Sr3Pt7Au2 (C2/m), Ag substituting for Au, 1 in 6
functional: r2SCAN meta-GGA
D(E) averaged from about 0.4 eV below to about 0.4 eV above E_F: 0.485 states/eV per atom

AuCu₅ (Cmmm), neutral missing Cu atom (v_{Cu}) (site 1 of 3), 36-atom supercell
functional: HSE06 hybrid DFT
D(E) averaged from about 0.4 eV below to about 0.4 eV above E_F: 0.226 states/eV per atom

Mo3PbO8 (Immm)
functional: GGA-PBEsol
D(E) averaged from about 0.4 eV below to about 0.4 eV above E_F: 0.510 states/eV per atom
spin polarization P close to the Fermi level: 9.69 %
largest atomic spin magnetic moment: 0.782 μB

Y₈SbTe₄Se₃ (R3̄m), neutral C interstitial (Cᵢ), 32-atom supercell
functional: r2SCAN+rVV10
D(E) averaged from about 0.4 eV below to about 0.4 eV above E_F: 0.359 states/eV per atom

Au₉In₃Bi₂Sb (R3)
functional: r2SCAN meta-GGA
D(E) averaged from about 0.4 eV below to about 0.4 eV above E_F: 0.323 states/eV per atom

Nb₂CuC MAX phase, Mn at the Nb position (Mn_{Nb}), 1 of 16 replaced
functional: r2SCAN meta-GGA
D(E) averaged from about 0.4 eV below to about 0.4 eV above E_F: 0.602 states/eV per atom

Sb8Se3 (C2/m), neutral Sb vacancy (site 1 of 4), 44-atom cell
functional: rVV10
D(E) averaged from about 0.4 eV below to about 0.4 eV above E_F: 0.265 states/eV per atom

HfZrW₂C₄ (C2/m), neutral Zr-on-W antisite (Zr_{W}), 32-atom supercell
functional: HSE06 hybrid DFT
D(E) averaged from about 0.4 eV below to about 0.4 eV above E_F: 0.238 states/eV per atom

Fe₆Co₄PdNi (P4mm), Mn at the Fe position (Mn_{Fe}) (site 6 of 6), dopant: Mn, 8.33%
functional: r2SCAN meta-GGA
D(E) averaged from about 0.4 eV below to about 0.4 eV above E_F: 0.607 states/eV per atom
spin polarization P close to the Fermi level: -57.45 %
total magnetic moment per cell: 52.22 μB
largest atomic spin magnetic moment: 3.324 μB

La2Pd3AgP4 (P-4m2), As substituting for P (site 3 of 3), 25% As
functional: r2SCAN meta-GGA
D(E) averaged from about 0.4 eV below to about 0.4 eV above E_F: 0.331 states/eV per atom

Y3ScO (Pm-3m)
functional: r2SCAN meta-GGA
D(E) averaged from about 0.4 eV below to about 0.4 eV above E_F: 1.156 states/eV per atom

Sr₂IrAuC (P4/mmm), B at the C position (B_{C}), 1 of 6 replaced
functional: r2SCAN meta-GGA
D(E) averaged from about 0.4 eV below to about 0.4 eV above E_F: 0.356 states/eV per atom

rocksalt scandium nitride, neutral missing Sc atom (v_{Sc}), 32-atom supercell
functional: GGA-PBEsol
D(E) averaged from about 0.4 eV below to about 0.4 eV above E_F: 0.260 states/eV per atom

La₃Al₂ (P4/mbm), Ga at the Al position (Ga_{Al}), dopant: Ga, 12.5%
functional: GGA-PBEsol
D(E) averaged from about 0.4 eV below to about 0.4 eV above E_F: 1.282 states/eV per atom

BaGaP₂O₈ (C2/m)
functional: HSE12s
D(E) averaged from about 0.4 eV below to about 0.4 eV above E_F: 0.478 states/eV per atom

Pt₅InGe (P4/mmm), neutral missing Pt atom (v_{Pt}) (12-fold site), 28-atom supercell
functional: HISS
D(E) averaged from about 0.4 eV below to about 0.4 eV above E_F: 0.279 states/eV per atom